Q: What does DD-PBE0 + transition-state theory with r2SCAN prefactors give for an O vacancy holding two H in amorphous In-Zn oxide (In:Zn = 1:5) (mean over sites) (remark: a learned potential made the glass; not checked against measurements; in r2SCAN it would probably ionise first at some sites; a larger cell would probably lower r2SCAN's barrier at most sites)?
A: The log10 of the lowest-barrier hop's rate per second (charge 0, from two H on metals to H2, at 250 °C) is 0.3.

Q: What does r2SCAN meta-GGA give for bulk GaN (P63mc) in which antimony occupies 2.78% of the nitrogen positions (impurity density 1.2×10²¹ cm⁻³) (periodically repeated neutral dopants, lattice constants fixed at the undoped r2SCAN values, no SOC) (remark: not checked against measurements)?
A: The dopant scattering potential for electrons (rms matrix element times cell volume, between states 0.61 Å⁻¹ apart and 1.21 eV from the band edge) is 60 eV Å³.

Q: What does HSE06+D3(BJ)//r2SCAN+rVV10 give for a single Mg adatom on uncoated GaN(10-10) (unreacted on the surface) (remark: the same calculation in r2SCAN+rVV10 missed its lab check; the intact adatom is only metastable)?
A: The binding energy against the free atom (positive if bound) is 1.76 eV.

Q: What does r2SCAN-D4/SMD//B3LYP-D4 give for Si–Ge scission in SiGe by F⁻(aq) with NH₄⁺(aq) (cluster model: SiH₂(GeH₃)-GeH₃) (3 additional explicit water molecules, 1 M preassociated etchant, associative pathway) (remark: this method missed its lab check; no saddle was found, so a constrained structure stands in for it)?
A: The Gibbs energy of the third transition state relative to the separated reactants (Si-O forms, 25 °C) is 82.2 kJ/mol.

Q: What does RPBE at r2SCAN's lattice give for the carbon–magnesium complex (C(B)–Mg(B)) in zinc-blende boron nitride (defect charge -2, C1 point symmetry)?
A: The mean distance from C to 2 N neighbours (for the defect's C) is 1.430 Å.

Q: What does HSE06 on r2SCAN geometries give for an O atom (bonded to 1 In and 2 Ga; 2.80 Å from the defect) at an O vacancy holding two H (charge 0; as two H on metals; the missing O was bonded to 1 In, 1 Ga and 1 Zn; nearest metals Ga at 1.7 Å, Zn at 2.1 Å, In at 2.3 Å, Ga at 3.3 Å and Ga at 3.7 Å) in a-In–Ga–Zn–O with cation ratio In:Ga:Zn = 1:4:1 (remark: such values missed their lab check; a learned potential made the glass)?
A: The quadrupole coupling C_Q of ¹⁷O is 5.01 MHz.

Task: estimate the HSE06 hybrid DFT result for a tantalum substitutional on aluminum in Al₃GaP₄ (space group #215) (ordered phase of the alloy).
Answer: emission width at 300 K (hole capture at charge 0) 0.22 eV

Task: estimate the r2SCAN ΔSCF on r2SCAN+rVV10 geometries result for a surface Al atom (bonded to 3 N, and to Cl of the adsorbate; 0.1 Å below the adsorbate-free surface's top heavy atom; one of 3 alike) beside reacted Si2Cl6 (split into Cl4Si2 (on Al and N) and 2 × Cl (on Al)) on bare AlN (10-10) substrate (adsorbed at a surface density of 1.08 × 10¹⁴ per cm²) (remark: its lab check passed, but had no case like this; its calibration, in a metal, may not carry over; other products may be lower).
Answer: core-level Al 2p3/2 binding energy (from the vacuum level of the adsorbate-free surface, calibrated to one measured line) 78.11 eV

Task: estimate the optB88-vdW//rev-vdW-DF2 result for the elementary step H₂O₂* → OOH* + H* on CO-covered Ir(111) with 7.8 preadsorbed CO per nm² (surface cell area 1.03 nm²) (remark: not checked against measurements; the layer rearranges into a higher form than its reference, and a lower one may exist; an adsorbed state may be short-lived).
Answer: reaction energy (each species adsorbed separately) 0.14 eV

Task: estimate the PBEsol ΔSCF on r2SCAN+rVV10 geometries result for an N atom (in H3N2; bonded to 2 H and N, and to Ti of the surface) of the adsorbed product of the step N2H4 → NHNH2* + H* (N2H4 dissociates at a bond to H) on bare TiN (100) substrate (adsorbed at a surface density of 0.86 × 10¹⁴ per cm²) (remark: its lab check passed, but had no case like this; the program warned about the relaxation's electronic state; the product may have lower forms).
Answer: core-level N 1s binding energy (from the Fermi level, calibrated to one measured line) 400.72 eV and core-level N 1s binding-energy shift (relative to the substrate's own line) 3.28 eV

Task: estimate the DD-PBE0 on HSE06 geometries result for the sulfur–silicon complex (S(Ge)–Si(Ge)) in diamond-cubic germanium (space group #227) (expt. lattice, Q = +1, spin state S = 1/2, point symmetry ≈ Cs).
Answer: net spin on all the Ge atoms 0.88 electrons, net spin on all the S atoms 0.10 electrons and net spin on all the Si atoms 0.02 electrons

Task: estimate the DD-r2SCAN result for the phosphorus–phosphorus complex (P(C)–P(Si)) in 4H-carborundum (on a hexagonal C lattice site and a quasi-cubic Si lattice site, total spin moment 1 μB in the +1 charge state and 0 μB in the 0 charge state) (remark: one charge is never the lowest (negative U); such values missed their lab check).
Answer: relaxation energy (charge +1, from the geometry of charge 0) 0.86 eV, Huang Rhys factor (charge +1, from the geometry of charge 0) 16, effective phonon energy (charge +1, along the +1/0 configuration coordinate) 50 meV, relaxation energy (charge 0, from the geometry of charge +1) 0.62 eV, Huang Rhys factor (charge 0, from the geometry of charge +1) 12 and effective phonon energy (charge 0, along the +1/0 configuration coordinate) 49 meV

Task: estimate the rev-vdW-DF2 on r2SCAN+rVV10 geometries result for one Ne atom in MgSiO₃ in non-crystalline form (at one cell's bottleneck, in a ring of 3 Mg, 3 Si and 6 O atoms, centred 1.6 Å from the nearest atom of the undisturbed glass, closest contact Ne to Mg 2.13 Å) (remark: not checked against measurements; a learned potential made the glass).
Answer: barrier to permeation (highest point of the easiest path through the glass, relative to the free gas) 2.16 eV and barrier to diffusion (highest point of the easiest path through the glass, relative to the lowest site) 2.10 eV

Q: What does r2SCAN + T-matrix and Boltzmann transport give for a carbon interstitial in bixbyite indium sesquioxide (space group #206) (charge state +4, free-carrier scattering neglected, defect concentration 1 × 10²⁰ cm⁻³) (remark: this method missed its lab check on dopants that give free carriers; the defect's scattering is probably a little low)?
A: The lattice thermal conductivity at 200 K is 12.4 W/(m K), the lattice thermal conductivity at 400 K is 6.92 W/(m K) and the lattice thermal conductivity at 600 K is 5.06 W/(m K).

Q: What does r2SCAN meta-GGA give for a Ga atom (bonded to 5 O; 3.33 Å from the defect) at an O vacancy (charge 0; the missing O was bonded to 3 In and 1 Zn; nearest metals Zn at 1.9 Å, In at 1.9 Å, In at 2.1 Å, In at 2.3 Å and Ga at 3.3 Å) in a-In–Ga–Zn–O with cation ratio In:Ga:Zn = 2:1:3 (remark: such values missed their lab check; a learned potential made the glass)?
A: The quadrupole coupling C_Q of ⁷¹Ga is 11.5 MHz and the field-gradient asymmetry η is 0.54.

Q: What does r2SCAN+rVV10 give for the band of the symmetric C-H stretch of CH3 bonded to Si (3 modes per cell) at the reacting site after the step O-H* + SiMe3(NMe2) → O-SiMe3* + HNMe2 on hexagonal La₂O₃(0001) hydroxylated to 10.0 OH groups per nm² (cell area 1.2 nm²) (remark: one of several forms of this termination; the product may have lower forms)?
A: The mean length of the stretching bonds is 1.096 Å and the Cartesian force constant between the bond's two atoms (along the bond) is 29.6 eV/Å².

Task: estimate the HSE06 hybrid DFT result for a germanium substitutional on phosphorus in 3C-gallium(III) phosphide (charge 0, spin 1/2, about C1 symmetry, nucleus: P with 4 Ga at 2.35 to 2.37 Å, 3.91 Å from the atom with the most spin) (remark: sensitive to the k-mesh; the isotropic part lacks core polarization).
Answer: principal ³¹P hyperfine value (smallest in size) 0.20 MHz, principal ³¹P hyperfine value (middle in size) 2.29 MHz and principal ³¹P hyperfine value (largest in size) 62.3 MHz

Task: estimate the RPBE//rev-vdW-DF2 result for AlH(CH₃)₂/Al-terminated Al₃Ti(110) with an Cl precoverage of 10.0 nm⁻² (surface cell area 1.4 nm²) (remark: the same calculation in rev-vdW-DF2 missed its lab check on clean surfaces; the surface itself rearranges; an adsorbed state may be short-lived; the layer has a lower arrangement that the search missed; may include a further rebuilding of the surface).
Answer: adsorption energy (negative if bound) -0.43 eV

Q: What does r2SCAN ΔSCF on r2SCAN+rVV10 geometries give for a surface Zr atom (bonded to 6 O, and to Cl of the adsorbate; 1.6 Å below the adsorbate-free surface's top heavy atom; one of 2 alike) beside intact adsorbed BCl3 on hydroxylated monoclinic ZrO₂(-111) surface (4.5 bridging OH/nm²) (adsorbed at a surface density of 0.75 × 10¹⁴ per cm²) (remark: its lab check passed, but had no case like this; a bond of the surface opens; less sure for a transition metal in a compound)?
A: The core-level Zr 3d5/2 binding-energy shift (relative to the substrate's own line) is 0.20 eV, the initial-state part of the Zr 3d5/2 shift (relative to the substrate's own line) is 0.13 eV and the final-state (screening) part of the Zr 3d5/2 shift (relative to the substrate's own line) is 0.07 eV.

Q: What does HSE06-D3(BJ)//r2SCAN+rVV10 give for the etch step (*Si)GeBr3 + Br(g) → *Si• + GeBr4(g) (Br• breaking the last Ge-Si back bond, from the Ge side) on Si(111), with one H on each top Si atom (1.15 nm² cell) (remark: this method missed its lab check on barriers; a barrierless path may exist; its electronic state is in doubt; semilocal DFT tends to lower or remove radicals' barriers; without the halogen atom's spin-orbit coupling)?
A: The transition-state energy (relative to the separated reactants) is 0.37 eV.

Q: What does RPBE//r2SCAN+rVV10 give for the reaction ZrI2* + F* + SiI4(g) → ZrI3* + SiFI3(g) at a top Zr atom (originally bonded to 6 F) on amorphous ZrF₄ (a-ZrF₄) (1.39 nm² surface cell) (remark: not checked against measurements; one site of one small amorphous model)?
A: The reaction energy of the ligand's uptake is 1.68 eV.

Task: estimate the LDA on r2SCAN+rVV10 geometries result for a shorted capacitor of wurtzite AlN (0001) between Ru(0001) electrodes (8 cation planes thick, hcp Ru strained to fit the film, abrupt single-domain model, with 1/3 N removed for each outermost cation at its top interface, polarized away from the top interface) (remark: not checked against measurements; sensitive to the k-mesh in the reference capacitor).
Answer: shift of the top interface's electron barrier from the stoichiometric interface's -0.61 eV

Q: What does harmonic transition-state theory on optB88-vdW//rev-vdW-DF2 give for the elementary step SiH₃Cl(ads) → SiH₂Cl(ads) + H(ads) on PF₃-precovered (2.9 nm⁻²) δ-Ni₂Si(100) with Ni termination, indexed in the b < a < c setting (surface cell area 1.05 nm²) (remark: the same calculation in rev-vdW-DF2 missed its lab check on clean surfaces' barriers; the layer rearranges into a higher form than its reference, and a lower one may exist)?
A: The log10 of the backward rate constant in s⁻¹ (300 °C, per site at unit coverages) is 11.0.

Q: What does HSE06 ΔSCF on r2SCAN geometries give for a Ga atom (neighbours O at 1.84, 1.84 and 1.86 Å; H at 1.62 Å; nearest metal Ga at 3.05 Å; 1.62 Å from the defect) at an O vacancy with one H 2.2 Å away (charge -1; as H on metal; the missing O was bonded to 2 Ga and 1 Zn; the metals nearest to the vacant site are Ga at 1.6 Å, Ga at 1.7 Å, Zn at 2.4 Å, Ga at 3.0 Å and Ga at 3.1 Å) in amorphous Ga-Zn mixed oxide with a molar Ga-to-Zn ratio of 5:1 (remark: not checked against measurements; a learned potential made the glass; metals trap two of the electrons; without the cell's charged background, about 0.2 eV higher per unit of positive charge)?
A: The core-level Ga 2p binding-energy shift (relative to its element's mean in the defect-free film) is 0.44 eV.